{"compound": "ordered Al0.5Ga0.5BiS2", "space_group": "C2/m", "method": "OFR2", "remark": "doubtful: it includes the strain energy of another functional's geometry", "energy of mixing ΔE_mix (reference states: AlBiS2 and GaBiS2, both in space group C2/c) [meV per atom]": 1.030}